Computed values

HSE06 predicts that an interstitial H atom near the interface of a SiO2 layer on Si(111) (distance to interface 1 = 3.4 Å, in a-SiO2, CN(O) = 1 at q = +1, CN(Si) = 1 at q = -1) (remark: one site in one model; shallow levels aren't counted; includes a wider rearrangement of the stack; its rebonding leaves an atom further out short of a bond) has a stable charge with the Fermi level at the VBM of Si of 1 e and a stable charge with the Fermi level at the CBM of Si of -1 e. TASK predicts that a Si vacancy with added 3 H near the interface of HfO2/SiO2 on Si(001) (3.0 Å inside the Si from interface 1, where its top (001) surface meets SiO2) (remark: one site in one model; shallow levels aren't counted) has a stable charge with the Fermi level at the VBM of Si of 1 e and a stable charge with the Fermi level at the CBM of Si of -1 e.